Calculated properties

β-Si3N4(0001) with 6.0 NH2 and 6.0 NH per nm², etch step (*N)SiF3 + HF(g) + HF(g) → *NH + HF(g) + SiF4(g) (HF breaking the last Si-N back bond, with a second HF as the proton's relay; once the site has reacted with 2 HF; the site also has a dative bond), 1.50 nm² cell | HSE06-D3(BJ)//r2SCAN+rVV10 (remark: not checked against measurements; the reference surface relaxed to a lower form) | overall reaction energy, separated reactants to separated products: -0.48 eV | reaction energy from the separated reactants to the adsorbed products, before desorption: -1.82 eV | co-desorption energy of the two gaseous products: 1.34 eV
the reaction CoCl2* → CoCl* + Cl* on Al/Co-terminated CoAl(110) precovered with 17.6 Co per nm², 0.91 nm² cell | optB88-vdW//rev-vdW-DF2 (remark: this method puts whole depositions too far uphill; it may split as it lands; an adsorbed state may be short-lived) | Δ_rE for separately adsorbed species: -0.21 eV
reaction H2* + I* → HI* + H* on Al-terminated D023-ZrAl3(110) | RPBE//rev-vdW-DF2 (remark: not checked against measurements) | Δ_rE for separately adsorbed species: 1.44 eV
a-SiO₂ after densification, reaction Si-O + NH3 → Si-NH2 + H-O of one molecule with one Si-O bond, local geometry of one site selected for a low transition state: Si–O 1.64 Å, Si–O–Si 122°, 4 O nearest neighbours at the attacked Si, 2 Si at the leaving O | PBE0-D3(BJ) on r2SCAN+rVV10 geometries (remark: the same calculation in r2SCAN+rVV10 missed its lab check on reaction energies; the glass is a bond-switching model) | reaction energy relative to the gas-phase molecule and the pristine glass (negative = exothermic): -0.07 eV